Computed values

When PtCOCl2 in P-1 is calculated with r²SCAN+D4, the density is 4.48 g/cm³ and the energy above competing phases is 53 meV/atom. When triclinic K2Si3S7 in P1 is calculated with r2SCAN, the volume is 26.1 Å³/atom.